Computed values

compound	symmetry	functional	remark	formation energy per atom [eV per atom]
HfZrRu2P2	No. 115	DFT (PBEsol)	-	-0.61
TiCo4Pt	No. 216	r²SCAN+rVV10	doubtful: it includes the strain energy of another functional's geometry	-0.31